Calculated properties

According to DFT (r2SCAN), tetragonal HgBeSe2 (I-42d) (remark: signs depend on the cell's orientation) has a piezoelectric strain coefficient d14 of 6.2 pC/N and a piezoelectric strain coefficient d36 of -1.8 pC/N.
According to DFT (r2SCAN), Cu3TeS3F (R3m) (remark: signs depend on the cell's orientation) has a piezoelectric strain coefficient d15 of 19.9 pC/N, a piezoelectric strain coefficient d22 of -0.5 pC/N, a piezoelectric strain coefficient d31 of 0.3 pC/N and a piezoelectric strain coefficient d33 of 1.1 pC/N.
According to DFT (r2SCAN), rhombohedral Bi2MgSnO6 (R3) (remark: signs depend on the cell's orientation) has a piezoelectric strain coefficient d11 of 0.9 pC/N, a piezoelectric strain coefficient d14 of 12.0 pC/N, a piezoelectric strain coefficient d15 of 106 pC/N, a piezoelectric strain coefficient d22 of 42.3 pC/N, a piezoelectric strain coefficient d31 of 6.7 pC/N and a piezoelectric strain coefficient d33 of 14.6 pC/N.
At the r2SCAN+U and HSE06 level, rhombohedral Co3B7O13Cl boracite (remark: signs depend on the cell's orientation) shows a piezoelectric strain coefficient d15 of -2.0 pC/N, a piezoelectric strain coefficient d22 of 1.3 pC/N, a piezoelectric strain coefficient d31 of -0.3 pC/N and a piezoelectric strain coefficient d33 of 1.5 pC/N.
At the DFT (r2SCAN) level, kesterite Cu2ZnSnS4 (remark: signs depend on the cell's orientation) shows a piezoelectric strain coefficient d14 of -3.7 pC/N, a piezoelectric strain coefficient d15 of -0.9 pC/N, a piezoelectric strain coefficient d31 of -0.8 pC/N and a piezoelectric strain coefficient d36 of -4.8 pC/N.
According to r2SCAN+rVV10 and r2SCAN, orthorhombic BaAg2ZrS4 (I222) (remark: signs depend on the cell's orientation) has a piezoelectric strain coefficient d14 of -12.8 pC/N, a piezoelectric strain coefficient d25 of -26.7 pC/N and a piezoelectric strain coefficient d36 of -8.4 pC/N.
According to DFT (r2SCAN), tetragonal Zr2FePdSb2 (I-42d) (remark: signs depend on the cell's orientation) has a piezoelectric strain coefficient d14 of 6.9 pC/N and a piezoelectric strain coefficient d36 of 13.2 pC/N.
According to DFT (r2SCAN), MgCdS2 (I-42d) (remark: signs depend on the cell's orientation) has a piezoelectric strain coefficient d14 of 10.7 pC/N and a piezoelectric strain coefficient d36 of 10.2 pC/N.
According to r2SCAN+rVV10 and r2SCAN, Zn2In2S5 (P63mc) (remark: signs depend on the cell's orientation) has a piezoelectric strain coefficient d15 of 5.4 pC/N, a piezoelectric strain coefficient d31 of -2.2 pC/N and a piezoelectric strain coefficient d33 of 13.4 pC/N.
At the DFT (r2SCAN) level, monoclinic ZnTiAs2O6 (Cm) (remark: signs depend on the cell's orientation) shows a piezoelectric strain coefficient d31 of -2.3 pC/N, a piezoelectric strain coefficient d32 of -1.3 pC/N, a piezoelectric strain coefficient d33 of -6.0 pC/N and a piezoelectric strain coefficient d35 of 3.5 pC/N.
According to r2SCAN+U and HSE06, tetragonal NiAl2O4 (P4_122) (remark: signs depend on the cell's orientation) has a piezoelectric strain coefficient d14 of 0.2 pC/N.
At the r2SCAN+rVV10 and r2SCAN level, AgCd2InS4 (Cm) (remark: signs depend on the cell's orientation) shows a piezoelectric strain coefficient d31 of 10.2 pC/N, a piezoelectric strain coefficient d32 of -1.4 pC/N, a piezoelectric strain coefficient d33 of -8.2 pC/N and a piezoelectric strain coefficient d35 of -0.6 pC/N.
According to DFT (r2SCAN), tetragonal Ga2GeS (I-42d) (remark: signs depend on the cell's orientation) has a piezoelectric strain coefficient d14 of 9.5 pC/N and a piezoelectric strain coefficient d36 of 7.3 pC/N.
According to DFT (r2SCAN), orthorhombic KNaNbOF5 (Pna2_1) (remark: signs depend on the cell's orientation) has a piezoelectric strain coefficient d15 of 9.0 pC/N, a piezoelectric strain coefficient d24 of 3.0 pC/N, a piezoelectric strain coefficient d31 of 4.7 pC/N, a piezoelectric strain coefficient d32 of -2.5 pC/N and a piezoelectric strain coefficient d33 of 1.2 pC/N.
According to r2SCAN+rVV10 and r2SCAN, In3PS3 (Pmn21) (remark: signs depend on the cell's orientation) has a piezoelectric strain coefficient d15 of -5.3 pC/N, a piezoelectric strain coefficient d24 of -19.8 pC/N, a piezoelectric strain coefficient d31 of 1.4 pC/N, a piezoelectric strain coefficient d32 of -3.1 pC/N and a piezoelectric strain coefficient d33 of 2.0 pC/N.
According to DFT (r2SCAN), cubic Y3Sb5O12 (I-43m) (remark: signs depend on the cell's orientation) has a piezoelectric strain coefficient d14 of 6.2 pC/N.